Calculated properties

(111) face of silicon with one hydrogen atom bonded to each outermost atom, recoil ejection of SiH from the surface, off-normal kick of 50° (from the outward normal, random open azimuth) applied to SiH as a unit, 10.3 eV, 3 surface Si-Si bonds, Si depth 1.50 Å below the highest atom, 1.15 nm² cell, T = 0 K, single run; r2SCAN molecular dynamics; spin magnetic moment within the atom-centered spheres of the SiH at 9.97 fs into the trajectory: 0.00 μ_B; spin magnetic moment within the atom-centered spheres of the SiH at 21.55 fs into the trajectory: 0.00 μ_B; spin magnetic moment within the atom-centered spheres of the SiH at 34.84 fs into the trajectory: 0.00 μ_B; spin magnetic moment within the atom-centered spheres of the SiH at 53.13 fs into the trajectory: 0.00 μ_B; spin magnetic moment within the atom-centered spheres of the SiH at 72.89 fs into the trajectory: 0.19 μ_B; spin magnetic moment within the atom-centered spheres of the SiH at 92.88 fs into the trajectory: 0.17 μ_B
Si0.5Ge0.5(100)-(2×1), with one H on each dimer atom, then modified (added O: 1.6 per nm²), recoil ejection of SiH from the surface, kick along the outward normal to the group SiH as a whole, which has 2 Si-Ge and 1 Si-O bonds to the surface and whose Si lies 1.36 Å below the highest atom, 1.22 nm² cell at 0 K, one trajectory after a recoil of 11.69 eV; r2SCAN molecular dynamics; spin magnetic moment within the atom-centered spheres of the SiH at 6.11 fs into the trajectory: 0.00 μ_B; spin magnetic moment within the atom-centered spheres of the SiH at 12.92 fs into the trajectory: 0.00 μ_B; spin magnetic moment within the atom-centered spheres of the SiH at 19.96 fs into the trajectory: 0.18 μ_B; spin magnetic moment within the atom-centered spheres of the SiH at 30.08 fs into the trajectory: 0.08 μ_B; spin magnetic moment within the atom-centered spheres of the SiH at 42.14 fs into the trajectory: 0.11 μ_B; spin magnetic moment within the atom-centered spheres of the SiH at 56.86 fs into the trajectory: 0.18 μ_B